Crystal, Space group, Case, Functional, Result
GaAlP2, Cm, on the lattice of GaAlAs2, r2SCAN meta-GGA, lowest optical-branch frequency at the BZ center (negative for an imaginary mode) 94.40 cm⁻¹; average ε∞ 8.707; long-wavelength refractive index n∞ averaged over polarisation directions 2.951
infinite-layer SrCuO2, -, +4.5% shear strain between [110] and [001], r2SCAN meta-GGA, lowest optical-branch frequency at the BZ center (negative for an imaginary mode) 145.8 cm⁻¹
ordered Hf0.5Zr0.5MoN2, #10, -, DFT (PBEsol), lowest optical-branch frequency at the BZ center (negative for an imaginary mode) 134.8 cm⁻¹
ScAgCd2, #225, -, HSE03, lowest optical-branch frequency at the BZ center (negative for an imaginary mode) 101.8 cm⁻¹